{"formula": "Fm-3m YSe(100) on Pnma Sb2S3(100)", "xc": "r2SCAN+rVV10", "remark": "this method failed a lab check: work of separation", "work of separation [J/m^2]": 1.16}
{"formula": "cubic LaB₆ (111) on rhombohedral NaBiO₃ (0001)", "xc": "r2SCAN+rVV10", "remark": "this method failed a lab check: work of separation", "work of separation [J/m^2]": 4.34}
{"formula": "Pd(001) on NbN(110) (rock salt structure)", "xc": "r2SCAN+rVV10", "work of separation [J/m^2]": 3.36, "work of adhesion (lesser of the work of separation and twice the metal surface energy) [J/m^2]": 3.36, "angle of contact [degrees]": 53.1, "separation between the metal and substrate slabs [Å]": 1.98}
{"formula": "orthorhombic ScAlN₂ (010) [wurtzite (10-10)] on trigonal HfSe₂ (0001)", "xc": "r2SCAN+rVV10", "work of separation [J/m^2]": 0.731, "shortest interatomic distance across the interface [Å]": 2.99, "potential step due to the interface dipole [eV]": -1.37}
{"formula": "cubic Pt (100) on tetragonal Sr₃Ti₂O₇ (001), lattice match 2", "xc": "r2SCAN+rVV10", "remark": "this method failed a lab check: work of separation", "work of separation [J/m^2]": 1.41}
{"formula": "P42/mnm TiO2(101) on P-31m SrSb2O6(10-11), fit 2", "xc": "r2SCAN+rVV10", "work of separation [J/m^2]": 1.27, "shortest interatomic distance across the interface [Å]": 1.88, "potential step due to the interface dipole [eV]": 0.0146}
{"formula": "tetragonal V₅Si₃ (101) on cubic NdCd (111), lattice match 2", "xc": "r2SCAN+rVV10", "work of separation [J/m^2]": 2.64, "shortest interatomic distance across the interface [Å]": 2.75, "Φ(V₅Si₃) − Φ(NdCd) [eV]": 0.633}
{"formula": "cubic Ca₃PN (110) grown on orthorhombic Ca₃AsN (100)", "xc": "r2SCAN+rVV10 with HSE06 band edges", "valence band offset (Ca₃PN relative to Ca₃AsN) [eV]": -0.152, "conduction band offset (Ca₃PN relative to Ca₃AsN) [eV]": -0.165}
{"formula": "cubic Al (100) on tetragonal AuI (001)", "xc": "r2SCAN+rVV10", "remark": "this method failed a lab check: work of separation", "work of separation [J/m^2]": 0.277}
{"formula": "tetragonal In (001) deposited on monoclinic Ag₂ZnSiS₄ (010)", "xc": "r2SCAN+rVV10 with HSE06 band edges", "remark": "this method failed a lab check: a barrier's change between two metals on one substrate", "Schottky barrier to the conduction band [eV]": 1.25, "Schottky barrier to the valence band [eV]": 1.73}
{"formula": "cubic MgSe (100) on monoclinic Y₂Si₂O₇ (110)", "xc": "r2SCAN+rVV10", "work of separation [J/m^2]": 0.991, "shortest interatomic distance across the interface [Å]": 1.97, "potential step due to the interface dipole [eV]": 0.443}
{"formula": "Ni₂PdSi", "sg": "Cmcm, no. 63", "xc": "r²SCAN", "mean atomic volume [Å^3/atom]": 12.1}
{"formula": "orthorhombic FeAs₂ (010) grown on rhombohedral Ga₂O₃ (0001)", "xc": "r2SCAN+rVV10 with HSE06 band edges", "valence band offset (FeAs₂ relative to Ga₂O₃) [eV]": 1.37, "conduction band offset (FeAs₂ relative to Ga₂O₃) [eV]": -1.95}
{"formula": "cubic PrH₂ (111) on rhombohedral SnSb₂Te₄ (0001)", "xc": "r2SCAN+rVV10", "remark": "this method failed a lab check: work of separation", "work of separation [J/m^2]": 1.10}
{"formula": "orthorhombic BiTi₈O₇ (010) deposited on orthorhombic RuP₂ (010)", "xc": "r2SCAN+rVV10 with HSE06 band edges", "remark": "this method failed a lab check: a barrier's change between two metals on one substrate", "Schottky barrier to the conduction band [eV]": -0.0790, "Schottky barrier to the valence band [eV]": 1.12}
{"formula": "rhombohedral GeTe (11-20) on rhombohedral YOF (01-12)", "xc": "r2SCAN+rVV10", "work of separation [J/m^2]": 0.441, "shortest interatomic distance across the interface [Å]": 1.95, "potential step due to the interface dipole [eV]": 1.13}